formula; space group; system; theory; remark; result
Ge5SnSiC; Cm, No. 8; -; optPBE-vdW; -; calculated energy gap 0.00 eV
TiNi4Al5; P4/mmm, No. 123; point defect Ag_Ni (site 2 of 2), substituted fraction x = 1/16; r²SCAN; -; substitution energy 1.79 eV
BaScAuS3; P21/m, No. 11; neutral point defect V_Au, cell size N_atoms = 48; r²SCAN; -; "average outward displacement of the defect's nearest neighbors 0.053 Å; maximum host-atom displacement 1.083 Å"
Sc4AgZnGa2; R-3m; neutral Sc vacancy (8-fold site), 32-atom cell; GGA-PBEsol; -; electronic DOS in a window of about ±0.4 eV centered on the Fermi energy 0.735 states/eV per atom
CaO2; Pna21; (010) surface, 5.4 Å film; r²SCAN; -; surface energy σ 1.50 J/m2
PbBiO2F; P21/m; (100) surface, 12.3 Å film; r2SCAN+rVV10; -; ionization potential 5.55 eV
FePt3Ni2; P-1, No. 2; -; GGA-PBEsol; -; "electronic DOS in a window of about ±0.4 eV centered on the Fermi energy 1.103 states/eV per atom; spin polarization near EF -36.92 %; largest atomic spin magnetic moment 3.045 μ_B"
β-PbO2; -; point defect Nb_Pb, substituted fraction x = 1/8; r²SCAN; -; substitution energy -6.82 eV
Ba2Pt; R-3m; (11-20) surface, 11.3 Å film; HSE; doubtful: it includes the strain energy of another functional's geometry; surface energy σ 0.48 J/m2
HfMnIr2; Fm-3m, No. 225; (110) facet, slab thickness = 6.7 Å; GGA-PBEsol; -; magnetic moment per atom 0.99 Bohr magnetons per atom
LaPtAuSi2; P4/nmm; -; HSE; -; calculated energy gap 0.00 eV
BaSrGe2N4; I-4, No. 82; -; r²SCAN; -; volume per atom 15.1 Å³ per atom
FePd2Ni5; I4/mmm; (100) surface, 7.3 Å film; EAM (force field); -; surface energy σ 1.69 J/m2
α-HGaO2; Pnma; (010) surface, 7.4 Å film; GGA-PBEsol; -; surface energy σ 1.37 J/m2
InGa3P2As2; Amm2; Sn substituting for As, 1 in 8; r²SCAN; doubtful; "total magnetization of the cell 0.222 μ_B; largest atomic spin magnetic moment 0.033 μ_B"
Rb2NaScBr6; I4/m, No. 87; neutral point defect V_Br (4-fold site), 30-atom supercell, elemental reference states; r²SCAN; -; defect formation enthalpy ΔHf 3.90 eV